Computed values

Calculations on Zn_Cd^× in CdZnSn2O6 in R3, #146 (40-atom host supercell, chemical potentials taken from the elemental phases) with DFT (LDA) (remark: doubtful: it includes the strain energy of another functional's geometry) yield an E_form of -0.03 eV. With DFT (LDA), we obtain for a neutral H interstitial in Ge2Sc2Te5 in P-3m1 (36-atom cell, from the pure elements) (remark: doubtful: it includes the strain energy of another functional's geometry) an E_form of 2.17 eV.